crystal; symmetry; theory; result
cubic CuNi₇; Fm-3m; PBEsol+DMFT; "maximum PM-phase persistent d-shell moment 0.324 μ_B; largest instantaneous d-electron local moment 1.032 μ_B; quasiparticle mass enhancement 2.285"
tetragonal AlCuAu₂; P4/mmm; PET-OMAD-S (machine-learned potential); ΔH_f -0.26 eV per atom